Simulation summary

magnesium cadmium telluride Mg4CdTe5 (space group P3m1), Au replacing Cd (Au(Cd)) by r²SCAN+rVV10, against HSE06's band edges → acceptor ionisation energy (EA − EV) 0.98 eV, depth of the defect's deepest level from the nearer band edge 0.98 eV
strontium iridium tantalum oxide Sr2IrTaO6 (space group C2/m) by DFT (r2SCAN) → formation energy per atom -2.7 eV atom⁻¹
Ba8Sr8ThTi15O48 (001) (space group Imm2) by DFT (r2SCAN) → surface formation energy 1.1 J m⁻²
vanadium manganese germanide V12MnGe3 (space group Pmmm) by DFT (r2SCAN) → magnetic moment 0.1 μ_B/atom
tungsten gallium aluminum germanide W3GaAl3Ge2 (space group C2) by DFT (r2SCAN) → formation energy per atom -0.1 eV atom⁻¹
NaWO2(AsO4) (space group Pna2_1) by DFT (r2SCAN) → density ρ 5.61 g/cm3, decomposition energy ΔEd (compound minus competing phases) 69 meV per atom, cohesive energy Ec 5.09 eV atom⁻¹
MgZn2O3 (space group Immm) by DFT (r2SCAN) → formation energy per atom -1.7 eV atom⁻¹
V2SiO5 (space group P-1), ion: Cu, by: interstitial, directions: 1 by HSE06 (on a learned potential's structures, which DFT didn't relax again where its forces were small, with any size correction from that potential's own relaxations, and in HSE06's lattice) → HSE06 migration barrier of interstitial Cu along the lowest-energy path 1.124 eV